Simulation summary

Ge4TeSe3 in R3m by r²SCAN+rVV10 => per-atom electron population of the occupied Ge(4s) states 1.9, germanium 4s band centre (filled states only, valence band top at zero) -7.48 eV, per-atom electron population of the occupied Ge(4p) states 2.1, per-atom electron population of the occupied Te(5s) states 1.7, tellurium 5s band centre (filled states only, valence band top at zero) -11.76 eV, per-atom electron population of the occupied Te(5p) states 4.1